DFT results

## planar-constrained hexagonal h-AlN doped with Si on 6.25% of cation sites and charge-balanced by 2.08% cation vacancies, Al44Si3N48 SQS supercell, one configuration, coherent with wurtzite (0001) at +2% biaxial strain
HSE06 on r²SCAN+rVV10 geometries results
remark: not checked against measurements
valence band maximum relative to that of the wurtzite film, aligned at the anions: 0.13 eV
conduction band minimum relative to that of the wurtzite film, aligned at the anions: 0.82 eV